Simulation summary

[r2SCAN] orthorhombic Be₂AsN₃ (112) in #44 (remark: may be polar): E_surf = 1.9 J/m2
[r2SCAN] cubic TaBaO₃ (100) in #221: E_surf = 1.3 J/m2
[r2SCAN] triclinic Nb₂LaSrO₃N₃ (1-10) in #1 (remark: may be polar): E_surf = 1.4 J/m2
[r2SCAN] Ta3SiO6 in R-3m, (10-11) surface: E_surf = 1.5 J/m2
[r2SCAN+rVV10] triclinic TlSbSeS (1-10) in #2: E_surf = 0.3 J/m2
[PBEsol] Li3NiIr5Zn in Cm, (20-1) surface, no spin: E_surf = 1.9 J/m2
[r2SCAN+rVV10] monoclinic TaAs₂ (10-1) in #12: E_surf = 1.4 J/m2
[r2SCAN+rVV10] monoclinic Bi₂SrO₄ (100) in #12: E_surf = 0.2 J/m2
[r2SCAN+rVV10] SrThAsN in F-43m, (100) surface: E_surf = 0.6 J/m2
[r2SCAN] monoclinic Ti₂Tl₂Cs₄O₇ (011) in #14: E_surf = 0.2 J/m2
[r2SCAN+rVV10] rhombohedral Sn₇ZnO₈ (3-1-21) in #146 (remark: perhaps lowered by a distortion): E_surf = 0.4 J/m2
[r2SCAN] monoclinic LaB₃O₆ (101) in #5: E_surf = 0.8 J/m2
[r2SCAN] orthorhombic SnHfO₄ (010) in #31: E_surf = 1.5 J/m2
[r2SCAN+rVV10] trigonal Sc₆Ca₂S₉ (2-1-12) in #162: E_surf = 0.7 J/m2
[r2SCAN] monoclinic Ta₂Ti₂O₉ (001) in #12: E_surf = 0.7 J/m2
[r2SCAN+U] rhombohedral PtNiO₃ (01-12) in #161 (remark: may be polar): E_surf = 1.6 J/m2
[r2SCAN+rVV10] orthorhombic NbTlSe₃ (201) in #36: E_surf = 0.3 J/m2
[r2SCAN+rVV10] orthorhombic AlAgNa₄Te₄ (001) in #61: E_surf = 0.3 J/m2
[r2SCAN+rVV10] monoclinic Mo₃Bi₂Te₃ (20-1) in #12: E_surf = 0.2 J/m2
[r2SCAN+rVV10] monoclinic TlRb₂P₇ (11-1) in #9: E_surf = 0.2 J/m2
[r2SCAN] tetragonal CdHgAs₂P₂ (111) in #76 (remark: may be polar): E_surf = 0.5 J/m2
[r2SCAN+rVV10] triclinic W₂HgSmO₈ (01-1) in #2: E_surf = 0.7 J/m2
[r2SCAN] monoclinic ReTi₂Zr₆ (110) in #12: E_surf = 1.9 J/m2
[r2SCAN+rVV10] triclinic As₂O₂Se (010) in #1: E_surf = 0.1 J/m2
[r2SCAN] rhombohedral Cd₅Te₄S (11-23) in #160: E_surf = 0.3 J/m2
[r2SCAN] triclinic Hf₄Rb₃CsGe₃O₁₆ (100) in #1 (remark: may be polar): E_surf = 0.6 J/m2
[r2SCAN] triclinic NbNOF₆ (101) in #2: E_surf = 0.1 J/m2
[r2SCAN+rVV10] monoclinic In₄ScS₇ (001) in #12: E_surf = 0.4 J/m2
[PBEsol] L12 Al₃Ti (111) in #221: E_surf = 1.1 J/m2
[r2SCAN] cubic HoB₁₂ (111) in #225: E_surf = 3.1 J/m2
[r2SCAN] monoclinic Nb₃TaK₄O₈F₈ (010) in #13: E_surf = 0.4 J/m2
[r2SCAN] rhombohedral B₉C₂N₉ (0001) in #160: E_surf = 3.3 J/m2